LiRu7Rh4 (P-6m2) by r²SCAN => shear modulus G 117 GPa, Young's modulus 302 GPa
GeSb4Te4 (P-3m1) by r2SCAN+D4 => shear modulus G 23 GPa, Young's modulus 57 GPa
KCu3S2 (P-3m1) by r2SCAN+rVV10 => shear modulus G 14 GPa, Young's modulus 35 GPa
ZnAl2TiN4 (Pmn2_1) by r²SCAN => shear modulus G 91 GPa, Young's modulus 235 GPa
Ga2TaO3 (P-31m) by r2SCAN+rVV10 => shear modulus G 40 GPa, Young's modulus 104 GPa
DySi3O (R-3m) by r2SCAN+rVV10 => shear modulus G 68 GPa, Young's modulus 168 GPa
PbZrTiSnO6 (R3m) by r²SCAN => shear modulus G 42 GPa, Young's modulus 114 GPa
Zn3CoS4 (P-43m) by r2SCAN+rVV10 => shear modulus G 35 GPa, Young's modulus 91 GPa
Cd2NiO4 (P4_122) by r2SCAN+U => shear modulus G 39 GPa, Young's modulus 106 GPa
Cu5V2O8 (P2_1/c) by r2SCAN+U => shear modulus G 23 GPa, Young's modulus 60 GPa
Li3Pb2Lu3Te8 (R-3m) by r2SCAN+rVV10 => shear modulus G 24 GPa, Young's modulus 59 GPa
K6Ta3Nb3O12(BO3)4 (P-62m) by r²SCAN => shear modulus G 55 GPa, Young's modulus 146 GPa
Zn6GaAlSb4Te5 (P2_1) by r2SCAN+rVV10 => shear modulus G 25 GPa, Young's modulus 65 GPa
HgZnAsCl (Pna21) by r²SCAN => shear modulus G 9 GPa, Young's modulus 20 GPa
MnSiP5 (P-1) by r²SCAN => shear modulus G 102 GPa, Young's modulus 241 GPa
SrHo2Te3 (P-3m1) by r²SCAN => shear modulus G 23 GPa, Young's modulus 59 GPa
tetradymite-type Sb2Te2Se by r2SCAN+rVV10 => shear modulus G 20 GPa, Young's modulus 49 GPa
Mn2Si3 (P-4c2) by r²SCAN => shear modulus G 91 GPa, Young's modulus 230 GPa
SrC3F (P-3m1) by r²SCAN => shear modulus G 73 GPa, Young's modulus 183 GPa
ordered W0.5Mo0.5Si2 (P4/mmm) by r²SCAN => shear modulus G 203 GPa, Young's modulus 469 GPa
LuScVMoC4 (P-6m2) by GGA-PBEsol => shear modulus G 154 GPa, Young's modulus 378 GPa
Rb2MgHgCdTe4 (I222) by r2SCAN+rVV10 => shear modulus G 9 GPa, Young's modulus 23 GPa
SrY3Te3I2 (P3m1) by r2SCAN+rVV10 => shear modulus G 13 GPa, Young's modulus 34 GPa
RbAg2Au3 (P6/mmm) by r²SCAN => shear modulus G 25 GPa, Young's modulus 67 GPa